Calculated properties

compound, space group, theory, energy of formation [eV/atom]
Cr2InB2, No. 65, r2SCAN, -0.06
InBPAs, No. 156, PET-OMAD-S (machine-learned potential), 0.13